Calculated properties

Within DFT (PBEsol), Mg<sub>4</sub>SSe<sub>2</sub>Te [P3m1] (remark: without LO-TO splitting) is found to have a highest-frequency Γ mode without LO–TO splitting of 366 1/cm.
Within DFT (PBE), CuPt-ordered GaAlAs2 [R3m] (remark: without LO-TO splitting) is found to have a highest-frequency Γ mode without LO–TO splitting of 349 1/cm.
Ta<sub>2</sub>HfSnS<sub>4</sub> [P-6m2] was studied in PET-MAD-S 1.6 (machine-learned potential) (remark: without LO-TO splitting), where its highest-frequency Γ mode without LO–TO splitting equals 409 1/cm.
Within DFT (r2SCAN), AlB2-type NbB<sub>2</sub> [P6/mmm] (+2% uniaxial strain along [0001], other dimensions held) (remark: without LO-TO splitting) is found to have a highest-frequency Γ mode without LO–TO splitting of 793 1/cm.